Computed values

Crystal, Space group, Theory, Volumetric mass density [g/cm³], Energy above the lowest-energy combination of other phases [meV atom⁻¹], Cohesive energy of the solid [eV/atom], DOS(EF) [per eV per atom]
La3Pd4, R-3, r2SCAN, 8.50, 8, 4.88, 0.60